Computed values

## AlB2-type NbB$_{2}$, substitutional Cd on the Nb site, 1 in 8
r2SCAN meta-GGA results
DOS within ~0.4 eV of E$_{F}$: 0.323 states/eV per atom

## PtTi(001) surface [No. 62], 5.4 Å film
TM results
DOS within ~0.2 eV of E$_{F}$: 0.836 states/eV per atom

## AlZnMg$_{3}$(100) surface [No. 12], 10.4 Å film
HSE06 hybrid DFT results
E$_{vac}$ − E$_{F}$: 3.40 eV

## D019 GaFe$_{3}$(10$\bar{1}$0) surface [No. 194], 4.4 Å film
HSE06 hybrid DFT results
calculated band gap E$_{g}$: 0.00 eV

## CoLaGe$_{2}$(001) surface [No. 63], 12.6 Å film
DFT (PBEsol) results
DOS within ~0.2 eV of E$_{F}$: 0.800 states/eV per atom

## Cu$_{2}$O [No. 96]
r2SCAN meta-GGA results
remark: doubtful: the gap is so narrow that the bands may be crossed or inverted
calculated band gap E$_{g}$: 0.10 eV
observed: Cu2O (phase not stated): band gap = 2.0 eV (direct, p-type, approximate value)

## Co$_{5}$Mn [No. 38]
r2SCAN meta-GGA results
DOS within ~0.4 eV of E$_{F}$: 1.023 states/eV per atom
spin polarization near E$_{F}$: -56.32 %
highest spin moment of any atom: 3.090 μ_B

## Y2Mo2Ge2C, (100) film, about 9 Å thick (on the ordered crystal's own axes), with Cr for the outermost Mo
DFT-LDA results
E$_{vac}$ − E$_{F}$: 3.82 eV

## Ag$_{2}$ZrHf [No. 35]
AM05 results
DOS within ~0.4 eV of E$_{F}$: 0.539 states/eV per atom

## AgPd$_{4}$Ca$_{5}$(101) surface [No. 123], 6.9 Å film
HISS results
remark: doubtful: it includes the strain energy of another functional's geometry
surface formation energy: 1.03 J/m²

## CuAg$_{9}$(110) surface [No. 47], 4.6 Å film
r2SCAN meta-GGA results
DOS within ~0.2 eV of E$_{F}$: 0.265 states/eV per atom

## In$_{4}$NP$_{2}$As [No. 1]
HSEsol results
calculated E$_{gap}$ (HOMO-LUMO): 0.035 eV

## Al$_{5}$Mo [No. 167], substitutional Cd on the Mo site, 1 in 8
r2SCAN+SOC results
substitutional energy: 3.59 eV

## ZnAg$_{2}$La [No. 166]
PET-OMAD-S (machine-learned potential) results
enthalpy of formation: -0.18 eV per atom

## titanite-type CaGe$_{2}$O$_{5}$ [No. 15], substitutional Cd on the Ca site, 16.7% Cd
HSE06 hybrid DFT results
a: 6.586 angstrom
b-axis lattice constant: 8.762 angstrom
c: 6.919 angstrom
⟨d$_{NN}$⟩ (dopant site, 7-fold coordination): 2.412 angstrom
volume change per atom: -0.111 %

## OsTiSr$_{2}$O$_{6}$ [No. 225], substitutional F on the O site, 1 in 18
BEEF-vdW results
remark: doubtful: it includes the strain energy of another functional's geometry
substitutional energy: -0.49 eV

## AlNiZr [No. 189]
SCAN results
DOS within ~0.4 eV of E$_{F}$: 0.518 states/eV per atom

## PtSrPoO$_{6}$ [No. 149]
HSE06 hybrid DFT results
calculated band gap E$_{g}$: 2.56 eV

## Bi$_{2}$CoHf$_{4}$ [No. 140]
PET-OMat-S (machine-learned potential) results
min. optical phonon freq. at Γ (imag. as negative): 49.90 cm-1

## monoclinic TaBiBa$_{2}$O$_{6}$, substitutional Ga on the Bi site, 1 in 4
HSE06 hybrid DFT results
remark: doubtful: the cells may differ in a second way, such as a distortion that only some of them made, so their differences needn't come from the stated change
⟨d$_{NN}$⟩ (dopant site, 6-fold coordination): 2.169 angstrom
volume change per atom: -1.310 %

## wurtzite CdSe [P63mc], Si substituting for Se, 1 in 18
r2SCAN+D3(BJ) results
total spin magnetic moment of the cell: 2 μ_B
highest spin moment of any atom: 0.589 μ_B

## Mg$_{3}$N$_{2}$(10$\bar{1}$0) surface [No. 194], 6.0 Å film
TASK results
ionization energy: 2.78 eV

## Bi$_{4}$Si$_{3}$O$_{12}$ [No. 220]
HSE06 hybrid DFT results
enthalpy of formation: -2.04 eV per atom

## TaHf$_{3}$VS$_{10}$ [No. 156]
PBEsol+DMFT results
max. long-lived d moment (PM state): 1.169 μ_B
max. d-shell μ$_{inst}$: 2.022 μ_B

## InPt$_{3}$Sr$_{2}$Ge$_{4}$ [No. 115], neutral missing Pt atom (5-fold site), 30-atom cell, from the pure elements
r2SCAN meta-GGA results
energy of formation: 2.39 eV

## hexagonal Ga$_{2}$S$_{3}$, substitutional Sb on the S site (site 1 of 3), 1 in 18
DFT (PBEsol) results
remark: doubtful
substitutional energy: 2.08 eV

## C3Se2Cl4 [P21/m], neutral Cl vacancy (site 3 of 3), 36-atom cell, from the pure elements
SevenNet-0+D3(BJ) (machine-learned potential) results
energy of formation: 2.64 eV

## VAg$_{2}$KO$_{4}$(100) surface [No. 121], 5.8 Å film
r2SCAN meta-GGA results
electron affinity: 3.98 eV

## CdPb$_{2}$Te$_{3}$ [No. 71], neutral missing Pb atom, 30-atom cell, from the pure elements
DFT (PBEsol) results
energy of formation: 1.56 eV

## SnRu [No. 221], neutral missing Ru atom, 32-atom cell
r2SCAN meta-GGA results
average displacement of first-nearest-neighbor atoms away from the defect site: -0.064 angstrom
maximum host-atom displacement Δr$_{max}$: 0.064 angstrom

## CuTiB [No. 63]
DFT (PBEsol) results
Debye temperature Θ$_{D}$ from the average sound velocity: 704.0 K

## TiSTe [No. 10], substitutional I on the Te site, 1 in 8
MACE-MPA-0 (machine-learned potential) results
remark: doubtful: it includes the strain energy of another functional's geometry
substitutional energy: -0.24 eV